Computed values

| Compound | Symmetry | Functional | Mean Bader basin volume (Cu) [Å³] | Mean Bader basin volume (C) [Å³] | Mean Bader basin volume (N) [Å³] | Mean Bader basin volume (H) [Å³] | Mean Bader basin volume (I) [Å³] |
|---|---|---|---|---|---|---|---|
| C8H4Cu3IN8 | C2/m, no. 12 | r2SCAN+rVV10 | 15.3 | 9.6 | 11.7 | 5.4 | 35.0 |